At the rev-vdW-DF2 level, MoSn2S4Se2 [C2/m] (-2% (001) biaxial strain) shows a computed electronic band gap of 0.00 eV.
At the HSE06 hybrid DFT level, triclinic Ag2Mo2O7 ((100) plane strained biaxially by +2%, remaining dimensions unchanged) shows an average nearest-neighbor distance ⟨d_NN⟩ of 1.868 Å, a shortest O nearest-neighbour distance of 1.699 Å and a first-shell O bond distance (max.) of 2.057 Å.
According to HSE06 hybrid DFT, K2CdGe [Cmcm] has a volume per atom of 34.5 A^3/atom.
At the HSE06 hybrid DFT level, V2Mo3 [R-3m] shows a density of states N(E) averaged over approximately E_F ± 0.2 eV of 0.473 states/eV per atom.
According to GGA-PBEsol, Ag2InGaO4 [P-3m1] has a computed electronic band gap of 0.38 eV.
According to GGA-PBEsol, CeIrAl4Sn2 [P4/mmm] has an enthalpy of formation of -0.45 eV atom⁻¹.
At the DFT-LDA level, Au3AgIn5 [I-4m2] shows a volume per atom of 22.2 A^3/atom.
According to HSE06 hybrid DFT, Cu3BiSe4 [C2/m] (remark: doubtful: it includes the strain energy of another functional's geometry) has an enthalpy of formation of -0.16 eV atom⁻¹.
At the r2SCAN meta-GGA level, Y3Au2Pd3 [P-62m] shows a volume per atom of 21.1 A^3/atom.
According to SevenNet-l3i5 (machine-learned potential), CaCu2Al [R-3m] (at the lattice parameters of BaCu2Al) has a second-order elastic constant C44 of 5.09 GPa and a VRH Poisson's ratio of 0.264.
At the GGA-PBEsol level, SrW2S6 [C2/m] shows an enthalpy of formation of -0.84 eV atom⁻¹.
At the r2SCAN meta-GGA level, Pd2Co8Ni [C2/m] shows a volumetric mass density of 9.660 g cm⁻³, an average nearest-neighbor distance ⟨d_NN⟩ of 2.437 Å, a unit-cell parameter a of 12.91 Å, a b-axis length of 3.639 Å, a cell length c of 5.624 Å and a lattice angle β of the conventional cell of 104.8 deg.
According to r2SCAN+rVV10, Rh7Ni2 [P-31m] has a magnetic moment of 0.46 μB per atom.
According to SevenNet-0 (machine-learned potential), W2FeB2 [P4/mbm] has an enthalpy of formation of -0.47 eV atom⁻¹.
According to HSE06+D3, C6H6In2F2O4 [P-1] has an electron effective mass m* of 0.99 m₀.
At the r2SCAN meta-GGA level, Cu2ZnGeS4 [Pmn21] (12 GPa) shows a median optical excitation energy of 5.883 eV.
According to r2SCAN meta-GGA, TiNbPd8 [P4/m] (2 GPa) has a volume per atom of 14.9 A^3/atom.
According to HSE06+D3(BJ), SO3 [P-421c] (2 GPa) has a computed smallest direct gap of 7.660 eV.
At the BEEF-vdW level, UCoSb [F-43m] (remark: doubtful) shows a lowest optical-branch frequency at the BZ center (negative for an imaginary mode) of 136.2 cm^-1.
According to LAK, In3GaAl2As5P [Cm] has an electron effective mass m* of 0.08 m₀.
According to MACE-MPA-0 (machine-learned potential), Ni4AgPdSn8 [C2/m] (-3% (001) biaxial strain) has a volume per atom of 19.7 A^3/atom.
According to r2SCAN+D3(BJ), C7H5Br2NO2 [P-1] (remark: doubtful) has an electron effective mass m* of 5.60 m₀.
According to r2SCAN meta-GGA, BaSrCa2Te8 [P422] has a computed smallest direct gap of 1.357 eV.
At the WC level, TiRuFeAl [F-43m] shows a magnetic moment of 0.18 μB per atom.